Q: What does B2GP-PLYP-D3(BJ)//ωB97X-D3(BJ) give for the gas-phase dissociation SiCp → Si + Cp (remark: not checked against measurements)?
A: The D_0 is 3.06 eV.

Q: What does r2SCAN+rVV10 give for the etch step (*O)3SiF + PF3(g) → (*O)2SiF2 + *OPF2 (PF3 breaking the Si-O back bond) on amorphous SiO2 surface bearing 4.1 OH per square nanometer (at the Si that starts bonded to F at 1.58, O at 1.60, O at 1.61 and O at 1.63 Å, whose 1.63 Å bond breaks, 1.45 nm² cell) (remark: not checked against measurements; one patch of a glass that a learned potential made; one site of one small amorphous model; the reference surface relaxed to a lower form; the surface is metastable, as it has a lower form)?
A: The adsorption energy E_ads before reaction (negative = exothermic) is -0.44 eV and the product energy minus the sum of the isolated reactant energies is -1.29 eV.